Calculated properties

orthorhombic Cu3SF2 (Imm2) was studied in r2SCAN meta-GGA, where its lightness in the CIE L*a*b* color space equals 60, its CIELAB a* (+ red, − green) equals 3, its b* coordinate in CIELAB colour space equals 15 and its chroma (C*ab) equals 16.
monoclinic Ca2ScHfAs4 (P2/m) was studied in r2SCAN meta-GGA, where its lightness in the CIE L*a*b* color space equals 68, its CIELAB a* (+ red, − green) equals -5, its b* coordinate in CIELAB colour space equals 9 and its chroma (C*ab) equals 11.